Computed values

In the lab, CaF2 (Fm-3m) shows a smallest direct gap of 11.7 eV (fluorite, single crystal, Γ15-Γ1 interband transition, above exciton peak, reflection spectra) and a density of 3.181 g/cm³ (fluorite, 298 K). Calculations on cubic CaF2 with r2SCAN0 yield a calculated direct band gap of 10.94 eV and a density of 3.26 g/cm3.